DFT results

Ca8PtIn2 in C2/m; DFT-r2SCAN; EFG tensor eigenvalue Vzz for Pt 11.0 ×10²¹ V/m²; quadrupole asymmetry parameter for platinum 0.16
Sr2PtAuN in No. 123; DFT-r2SCAN; EFG tensor eigenvalue Vzz for Au -9.97 ×10²¹ V/m²; quadrupole asymmetry parameter for gold 0.00
Ru3PtGa4 in No. 47; DFT-r2SCAN; EFG tensor eigenvalue Vzz for Pt 14.1 ×10²¹ V/m²; quadrupole asymmetry parameter for platinum 0.49
PtBi2Te in No. 62; r2SCAN+rVV10; EFG tensor eigenvalue Vzz for Te -7.70 ×10²¹ V/m²
Sc5Mg2Pt2Ag in No. 127; DFT-r2SCAN; EFG tensor eigenvalue Vzz for Pt 23.7 ×10²¹ V/m²; quadrupole asymmetry parameter for platinum 0.92
Cs2Cu2AuBr6 in C2/m; r2SCAN+rVV10; EFG tensor eigenvalue Vzz for Au 12.7 ×10²¹ V/m²; quadrupole asymmetry parameter for gold 0.06; Au NQCC (absolute value) 168 MHz; highest-frequency Au NQR line 84.3 MHz
V5Mn4Ir in No. 123; DFT-r2SCAN; EFG tensor eigenvalue Vzz for Ir -2.19 ×10²¹ V/m²; quadrupole asymmetry parameter for iridium 0.00; Ir NQCC (absolute value) 43.2 MHz; highest-frequency Ir NQR line 21.6 MHz
Ir2SnSi in No. 59; DFT-r2SCAN; EFG tensor eigenvalue Vzz for Ir -21.3 ×10²¹ V/m²; quadrupole asymmetry parameter for iridium 0.51; Ir NQCC (absolute value) 421 MHz; highest-frequency Ir NQR line 219 MHz
Ti3Pd2Pt in No. 123; DFT-r2SCAN; EFG tensor eigenvalue Vzz for Pd -0.06 ×10²¹ V/m²; quadrupole asymmetry parameter for palladium 0.00; Pd NQCC (absolute value) 0.882 MHz; highest-frequency Pd NQR line 0.265 MHz; EFG tensor eigenvalue Vzz for Pt -7.23 ×10²¹ V/m²; quadrupole asymmetry parameter for platinum 0.00
SrPtIrO6 in No. 149; DFT-r2SCAN; EFG tensor eigenvalue Vzz for Ir 11.9 ×10²¹ V/m²; quadrupole asymmetry parameter for iridium 0.00
Cs6AuI2Br3 in C2/m; r2SCAN+rVV10; EFG tensor eigenvalue Vzz for Au 1.16 ×10²¹ V/m²; quadrupole asymmetry parameter for gold 0.98; Au NQCC (absolute value) 15.4 MHz; highest-frequency Au NQR line 8.84 MHz
Ir2HfSn in No. 194; DFT-r2SCAN; EFG tensor eigenvalue Vzz for Ir -24.8 ×10²¹ V/m²; quadrupole asymmetry parameter for iridium 0.00
LaRhPtSn2 in No. 129; DFT-r2SCAN; EFG tensor eigenvalue Vzz for Pt -1.52 ×10²¹ V/m²; quadrupole asymmetry parameter for platinum 0.00
CoIrSb2 in P-3m1; DFT-r2SCAN; EFG tensor eigenvalue Vzz for Ir -13.3 ×10²¹ V/m²; quadrupole asymmetry parameter for iridium 0.03
AuIn in P63/mmc; DFT-r2SCAN; EFG tensor eigenvalue Vzz for Au -20.7 ×10²¹ V/m²; quadrupole asymmetry parameter for gold 0.00; Au NQCC (absolute value) 274 MHz; highest-frequency Au NQR line 137 MHz
C14H26Cl4Hg2N2O4P2S2 in No. 2; r2SCAN+rVV10; EFG tensor eigenvalue Vzz for Hg 29.1 ×10²¹ V/m²; quadrupole asymmetry parameter for mercury 0.61